Computed values

| Crystal | Space group | Method | Atomic volume [A^3/atom] |
|---|---|---|---|
| Pt5Ni7 | No. 21 | MEAM (force field) | 12.8 |